First-principles data

low-density a-InGaZnO4 (ρ = 4.75 g/cm³), Ga atom (bonded to 5 O; to 4 O without the defect; 3.92 Å from the defect) at an O vacancy holding two H (charge 0; as two H on metals; the missing O was bonded to 2 In and 1 Ga; nearest metals Ga at 1.7 Å, In at 2.0 Å, In at 2.4 Å, Ga at 3.3 Å and Zn at 3.8 Å); LAK on r2SCAN geometries (remark: such values missed their lab check; a learned potential made the glass); ⁷¹Ga quadrupolar coupling constant C_Q 10.2 MHz